First-principles data

PBEsol gives PtNi5Ti2 (space group Cmcm) a PBEsol (∂P/∂T)_V at 300 K of 6.23 MPa/K. PBEsol predicts that HfLu2O4S (space group Cmc21) has a PBEsol (∂P/∂T)_V at 300 K of 3.26 MPa/K. PBEsol predicts that Al2Be3Ni (space group Cmcm) has a PBEsol (∂P/∂T)_V at 300 K of 5.01 MPa/K. PBEsol gives Ni2Th2I (space group P63/mmc) a PBEsol (∂P/∂T)_V at 300 K of 1.89 MPa/K.